First-principles data

Formula & Space group & System & Functional & Remark & Fermi contact term for ⁶⁹Ga [MHz] & ⁶⁹Ga anisotropic hyperfine parameter b (A∥ = a + 2b) [MHz] \\
\hline
wurtzite GaN & P63mc & Mn on Ga's site next to a vacancy of Ga, charge -3, spin 2, about Cs symmetry, nucleus: Ga with 4 N at 1.92 to 1.96 Å, 3.19 Å from the atom with the most spin, mean of 2 alike & HSE & may be spin-contaminated; the isotropic part lacks core polarization & 8.97 & 0.66 \\